DFT results

We ran r²SCAN+rVV10//rev-vdW-DF2 on the decomposition of CH3OH* to CH3O* + H* on the (10-15) surface of ruthenium precovered with ethylbenzene at 1.8 molecules per square nanometer (1.69 nm² cell, PhEt: ethylbenzene) (remark: the same calculation in rev-vdW-DF2 missed its lab check on clean surfaces' barriers; any barrier to entering the layer is left out) and found that its apparent activation energy relative to the gas-phase reactant is -0.41 eV.
We ran r²SCAN-D4//rev-vdW-DF2 on gaseous SnC2H6S in the saturated vapor over solid Sn3(Me)6S3 (molecular crystal, space group P43212, 4 formula units per primitive cell) (remark: the same calculation in rev-vdW-DF2 missed its lab check on differences between like compounds; melting and decomposition are ignored; this method overstates metal-organics' vapor pressures, on average over tenfold) and found that its molar fraction at a saturation vapour pressure of 1 Torr is 1.1e-18.